Simulation summary

1. B1 MgSe: DFT-PBEsol energy relative to the NiAs type structure -8.83 meV/atom